Calculated properties

With DFT (PBEsol), we obtain for the (110) face of InN (indium nitride) (F-43m, cubic) (5.3 Å thin film) an electron affinity of 4.62 eV. As measured, InN (P63mc) has an electron affinity of 5.8 eV (approximate value).
With rSCAN, we obtain for a sheet of Hf2TiS6 (C2/m) (2 layers) an electron affinity of 5.71 eV.